- tetragonal copper dialuminide [I4/mcm], freestanding 0.37-nm-thick (101)-oriented thin film, 6 atomic planes, both surfaces ending in Al 0.34 Å above the adjacent Cu plane as cut: r2SCAN (remark: this method missed its lab check on elements' work functions) workfunction ϕ 4.58 eV